DFT results

| Crystal | System | Method | net atomic charge of hafnium in the Hirshfeld scheme [e] | net atomic charge of iodine in the Hirshfeld scheme [e] | q$_{min}$ (Hirshfeld, one NMe2 ligand) [e] | Maximum Hirshfeld charge among the dimethylamido ligands [e] |
|---|---|---|---|---|---|---|
| gaseous HfI(NMe2)2⁺ | singlet, cation of: bis(dimethylamido)iodohafnium | ωB97X-D3(BJ) | 0.89 | -0.04 | 0.06 | 0.09 |